Calculated properties

HSE03 gives Ba₄MgIn [P4/mmm] a density of electronic states g(E) within roughly 0.4 eV on either side of the Fermi level of 0.912 states/eV per atom.

r²SCAN gives a neutral V_Zr center (site 1 of 2) in Zr₄InTe₈ [R3̄m] (26 atoms per supercell) a density of electronic states g(E) within roughly 0.4 eV on either side of the Fermi level of 0.319 states/eV per atom.